Task: estimate the LAK on r2SCAN geometries result for a Zn atom (neighbours O at 1.95, 1.98, 2.07 and 2.11 Å; H at 1.69 Å; nearest metal Zn at 2.72 Å; 1.69 Å from the defect) at interstitial H (charge 0; as H on metal; nearest metals Zn at 1.7 Å, Ga at 2.2 Å, Zn at 2.8 Å, Ga at 2.8 Å and Ga at 3.0 Å) in InGaZnO4 in the amorphous state (remark: a learned potential made the glass; the isotropic part lacks core polarization; this form is never the stable one in HSE06).
Answer: A_iso(⁶⁷Zn) -65.7 MHz, smallest-magnitude principal value of the ⁶⁷Zn hyperfine tensor -49.6 MHz, principal ⁶⁷Zn hyperfine coupling constant of intermediate magnitude -61.3 MHz and ⁶⁷Zn hyperfine principal value (largest in magnitude) -86.1 MHz

Q: What does transition-state theory on optB88-vdW//r2SCAN+rVV10 give for the reaction C11H19O2* + H* → Hthd at a full inhibitor layer of 2,2,6,6-tetramethyl-3,5-heptanedione (enol) (bound by Hthd + OH* → C11H19O2* + H2O; 1.4 per nm²) on amorphous SiO2 film surface with an areal OH density of 4.1/nm² (simulation cell cross-section 1.45 nm²) (remark: r2SCAN+rVV10 missed its lab check on layers' densities and losses; one patch of a glass that a learned potential made; the loss may only thin the layer; the reference surface relaxed to a lower form; the slab has a lower form)?
A: The log₁₀ of the net reaction rate per surface site (s⁻¹) at 150 °C, side reactions ignored is -22.9, the log₁₀ of the net reaction rate per surface site (s⁻¹) at 250 °C, side reactions ignored is -14.9, the log₁₀ of the net reaction rate per surface site (s⁻¹) at 350 °C, side reactions ignored is -9.6 and the log₁₀ of the net reaction rate per surface site (s⁻¹) at 450 °C, side reactions ignored is -5.8.